First-principles data

wurtzite MgSe [P63mc]; DFT-PBEsol; volume per atom: 26.2 Å3/atom